Calculated properties

compound & space group & system & functional & remark & result \\
\hline
Rh(111) (clean surface) & - & C atom (bonded to 3 C and Ru) of intact adsorbed Ru(EtCp)2, adsorbed at a surface density of 1.01 × 10¹⁴ per cm² & r2SCAN on r2SCAN+rVV10 geometries & partly dissociated, with a bond stretched by over 18%; a charge-transfer final state, so the main line may lie higher & Bader charge of C (with the core hole, counting its charge) -1.21 e; adsorbate's gain of Bader electrons with the core hole (which overstates the charge transfer) 0.87 \\
Ru(0001) slab with an ordered (2×2) overlayer of O adatoms in threefold hcp positions (¼ monolayer) & - & C atom (bonded to 3 H and C, and to Ru of the surface) of intact adsorbed Mo(NtBu)2(NMe2)2, adsorbed at a surface density of 0.57 × 10¹⁴ per cm² & r2SCAN on r2SCAN+rVV10 geometries & - & Bader charge of C (ground state) -0.12 e; Bader charge of C (with the core hole, counting its charge) -1.16 e; adsorbate's gain of Bader electrons with the core hole (which overstates the charge transfer) 0.53 \\
bare anatase-phase TiO$_{2}$ (101) substrate & - & C atom (in CH3Al; bonded to 3 H and Al) of the adsorbed product of the step AlMe2* → AlMe* + Me* (earlier: AlMe3 monomer dissociates at its bond to Me), adsorbed at a surface density of 0.86 × 10¹⁴ per cm² & r2SCAN on r2SCAN+rVV10 geometries & the product may have lower forms & Bader charge of C (ground state) -0.74 e; Bader charge of C (with the core hole, counting its charge) -1.37 e; adsorbate's gain of Bader electrons with the core hole (which overstates the charge transfer) 0.16 \\
p(2×1)-O/W(110) (0.5 ML, threefold hollow) & - & C atom (in C6H14N; bonded to H, N and 2 C; C-N 1.51 Å, C-C 1.53 Å) of the adsorbed product of the step SiH3(NiPr2) → SiH3* + NiPr2*, adsorbed at a surface density of 0.88 × 10¹⁴ per cm² & r2SCAN on r2SCAN+rVV10 geometries & the product may have lower forms & Bader charge of C (ground state) 0.34 e; Bader charge of C (with the core hole, counting its charge) -0.73 e; adsorbate's gain of Bader electrons with the core hole (which overstates the charge transfer) 0.54 \\
pristine β-Ga$_{2}$O$_{3}$(010) & - & C atom (bonded to H and 2 C) of intact adsorbed hexafluoroacetylacetone (enol), adsorbed at a surface density of 0.73 × 10¹⁴ per cm² & r2SCAN on r2SCAN+rVV10 geometries & the surface is metastable, as it has a lower form; at best metastable, as a reacted form is lower; a bond of the surface opens & Bader charge of C (ground state) 0.19 e; Bader charge of C (with the core hole, counting its charge) -1.16 e; adsorbate's gain of Bader electrons with the core hole (which overstates the charge transfer) 0.26 \\
hydroxylated MgO(111), with 13.1 bridging OH per nm² & - & C atom (bonded to 2 H, C and Zn; one of 2 alike) of intact adsorbed ZnEt2, coverage 1.09 per nm² & r2SCAN on r2SCAN+rVV10 geometries & - & Bader charge of C (ground state) -0.30 e; Bader charge of C (with the core hole, counting its charge) -1.12 e; adsorbate's gain of Bader electrons with the core hole (which overstates the charge transfer) 0.11; range of the initial-state C 1s shifts over the like atoms (highest less lowest) 0.10 eV \\
buckled-dimer Si$_{0.5}$Ge$_{0.5}$(100)p(2×2) surface without adsorbates & - & C atom (in C8H13Pt; bonded to 3 H and Pt; C-Pt 2.01 Å) of reacted Pt(MeCp)Me3 (split into C8H13Pt (on Ge and Si) and CH3 (on Si)), adsorbed at a surface density of 0.82 × 10¹⁴ per cm² & r2SCAN on r2SCAN+rVV10 geometries & one random arrangement of the alloy; other products may be lower & Bader charge of C (ground state) -0.14 e \\
bare Mo(110) & - & C atom (bonded to O and S, and to 2 Mo of the surface) of intact adsorbed COS, coverage 0.89 per nm² & r2SCAN on r2SCAN+rVV10 geometries & partly dissociated, with a bond stretched by over 18%; at best metastable, as a reacted form is lower & Bader charge of C (ground state) 0.10 e; Bader charge of C (with the core hole, counting its charge) -0.52 e; adsorbate's gain of Bader electrons with the core hole (which overstates the charge transfer) 1.00 \\
AlN(0001) with 0.75 F per top-layer Al atom & - & C atom (bonded to N and Al of the surface) of reacted CF2 (split into C (on Al and N) and 2 × F (on Al)), adsorbed at a surface density of 1.00 × 10¹⁴ per cm² & r2SCAN on r2SCAN+rVV10 geometries & the slab has an unscreened polarization field; other products may be lower & Bader charge of C (ground state) 0.68 e \\
pristine β-Si$_{3}$N$_{4}$(0001) & - & C atom (bonded to 2 F and C, and to Si of the surface) of intact adsorbed hexafluorobutadiene, adsorbed at a surface density of 0.67 × 10¹⁴ per cm² & r2SCAN on r2SCAN+rVV10 geometries & the surface is metastable, as it has a lower form; at best metastable, as a reacted form is lower & Bader charge of C (ground state) 0.64 e; Bader charge of C (with the core hole, counting its charge) 0.12 e; adsorbate's gain of Bader electrons with the core hole (which overstates the charge transfer) 0.36 \\
GaAs(110), with one OH on each top Ga and one H on each top As & - & C atom (in C2H5Zn; bonded to 2 H, C and Zn) of the adsorbed product of the step O-H* + ZnEt2 → O-ZnEt* + C2H6, coverage 0.74 per nm² & r2SCAN on r2SCAN+rVV10 geometries & the surface is metastable, as it has a lower form; the product may have lower forms & Bader charge of C (ground state) -0.21 e; Bader charge of C (with the core hole, counting its charge) -1.11 e; adsorbate's gain of Bader electrons with the core hole (which overstates the charge transfer) 0.20 \\
dimerized Si(100) (2×1) fully covered by NH$_{2}$/H pairs, one per dimer, with the NH$_{2}$ groups in line along one side of the row & - & C atom (in CO2; bonded to 2 O, and to Si of the surface) of reacted CO2 (inserted into a surface Si-Si bond), adsorbed at a surface density of 0.85 × 10¹⁴ per cm² & r2SCAN on r2SCAN+rVV10 geometries & other products may be lower & Bader charge of C (ground state) 1.01 e \\
Ir(111) (clean surface) & - & C atom (in CH3; bonded to 3 H, and to Ir of the surface) of the adsorbed product of the step AlMe2(OiPr) → AlMe(OiPr)* + Me*, adsorbed at a surface density of 0.98 × 10¹⁴ per cm² & r2SCAN on r2SCAN+rVV10 geometries & the product may have lower forms & Bader charge of C (ground state) -0.18 e; Bader charge of C (with the core hole, counting its charge) -1.09 e; adsorbate's gain of Bader electrons with the core hole (which overstates the charge transfer) 0.72 \\
hydroxylated monoclinic HfO2(-111), with 2.3 terminal OH, 2.3 bridging OH and 2.3 H2O per nm² & - & C atom (bonded to H, O and 2 C) of intact adsorbed iPrOH, coverage 0.76 per nm² & r2SCAN on r2SCAN+rVV10 geometries & - & Bader charge of C (ground state) 0.46 e; Bader charge of C (with the core hole, counting its charge) -0.60 e; adsorbate's gain of Bader electrons with the core hole (which overstates the charge transfer) 0.13 \\
α-cristobalite SiO2(101) with 2.4 OSiMe3 and 2.4 OH per nm² & - & C atom (in a molecule with no bond to the surface; bonded to 3 H and C) of intact adsorbed butanal, coverage 0.61 per nm² & r2SCAN on r2SCAN+rVV10 geometries & one of several forms of this termination; at best metastable, as a reacted form is lower & Bader charge of C (ground state) 0.07 e; Bader charge of C (with the core hole, counting its charge) -1.09 e; adsorbate's gain of Bader electrons with the core hole (which overstates the charge transfer) 0.06 \\
4H-SiC & P6$_{3}$mc, no. 186 & $\mathrm{O_{C}}$-$\mathrm{Al_{Si}}$ complex, 4H host, complex of charge -1 spanning the Si site (4 C atoms 1.88–1.89 Å away) and the C site (4 Si atoms 1.88–1.90 Å away) & r²SCAN & - & Bader charge of C (one atom 3.7 Å from the defect's centre) -2.79 e; Bader charge of Si (one atom 3.7 Å from the defect's centre) 2.74 e; Bader charge of C (one atom 3.8 Å from the defect's centre) -2.74 e \\
bare hexagonal La$_{2}$O$_{3}$(0001) surface & - & C atom (bonded to 3 H and N; one of 2 alike) of intact adsorbed SiMe3(NMe2), adsorbed at a surface density of 0.83 × 10¹⁴ per cm² & r2SCAN on r2SCAN+rVV10 geometries & - & Bader charge of C (ground state) 0.28 e; range of the initial-state C 1s shifts over the like atoms (highest less lowest) 0.06 eV \\
hydroxylated (111) surface of bixbyite-type In$_{2}$O$_{3}$ with a bridging OH coverage of 3.4 nm⁻² & - & C atom (in CHO2; bonded to H and 2 O) of reacted HCOOH (split into CHO2 (on In) and H (on O)), adsorbed at a surface density of 0.56 × 10¹⁴ per cm² & r2SCAN on r2SCAN+rVV10 geometries & other products may be lower; less sure, as electrons probably drifted into a level that the hole pulls down & Bader charge of C (with the core hole, counting its charge) 0.49 e; adsorbate's gain of Bader electrons with the core hole (which overstates the charge transfer) 0.37 \\
ZrO$_{2}$($\bar{1}$11) (monoclinic, hydroxylated, bridging OH at 4.5 nm⁻²) & - & C atom (bonded to 3 H and N; one of 8 alike) of intact adsorbed Sn(NMe2)4, adsorbed at a surface density of 0.75 × 10¹⁴ per cm² & r2SCAN on r2SCAN+rVV10 geometries & a bond of the surface opens & Bader charge of C (ground state) 0.30 e; Bader charge of C (with the core hole, counting its charge) -0.81 e; adsorbate's gain of Bader electrons with the core hole (which overstates the charge transfer) 0.13; range of the initial-state C 1s shifts over the like atoms (highest less lowest) 0.59 eV \\
bare TiN(100) & - & C atom (bonded to 3 H and B, and to Ti of the surface; one of 2 alike) of intact adsorbed BMe3, coverage 0.86 per nm² & r2SCAN on r2SCAN+rVV10 geometries & the hole is probably overscreened in this small cell & Bader charge of C (with the core hole, counting its charge) -1.40 e; adsorbate's gain of Bader electrons with the core hole (which overstates the charge transfer) 0.35 \\
bare (0001) surface of α-Al$_{2}$O$_{3}$ & - & C atom (bonded to 3 H and O; one of 4 alike) of intact adsorbed Ti(OMe)4, adsorbed at a surface density of 0.73 × 10¹⁴ per cm² & r2SCAN on r2SCAN+rVV10 geometries & - & Bader charge of C (ground state) 0.47 e; Bader charge of C (with the core hole, counting its charge) -0.58 e; adsorbate's gain of Bader electrons with the core hole (which overstates the charge transfer) 0.16; range of the initial-state C 1s shifts over the like atoms (highest less lowest) 0.16 eV \\
single C atom inserted into amorphous W$_{64}$B$_{20}$N$_{16}$ & - & in one cell, at the highest saddle of the easiest endless path, with nearby atoms B 1.68, W 2.02, W 2.08, W 2.22, W 2.35 Å away & r²SCAN & a learned potential made the glass & Bader charge of C -1.41 e; rough partial volume of C 6.8 Å³; largest displacement of a host atom (one of W) 0.66 Å \\
Cu(111) (clean surface) & - & C atom (bonded to 3 H and Si; one of 3 alike) of intact adsorbed SiMe3(NH2), adsorbed at a surface density of 1.14 × 10¹⁴ per cm² & r2SCAN on r2SCAN+rVV10 geometries & - & Bader charge of C (ground state) -0.73 e; range of the initial-state C 1s shifts over the like atoms (highest less lowest) 0.12 eV \\
pristine (001) facet of C54-type TiSi$_{2}$ & - & C atom (bonded to O and Mo, and to 2 Si and Ti of the surface; one of 2 alike) of intact adsorbed Mo(CO)6, adsorbed at a surface density of 0.64 × 10¹⁴ per cm² & r2SCAN on r2SCAN+rVV10 geometries & the thin slab distorts; the surface is metastable, as it has a lower form; at best metastable, as a reacted form is lower & Bader charge of C (ground state) -1.06 e; Bader charge of C (with the core hole, counting its charge) -1.25 e; adsorbate's gain of Bader electrons with the core hole (which overstates the charge transfer) 0.85 \\